HSE06 gives Ge<sub>4</sub>SeS<sub>3</sub> in P-1 a computed E<sub>g</sub> (direct) of 1.63 eV.

r2SCAN gives Zr<sub>3</sub>SiO<sub>8</sub> in I-42m a total magnetic moment per atom of 0.00 μ_B/atom.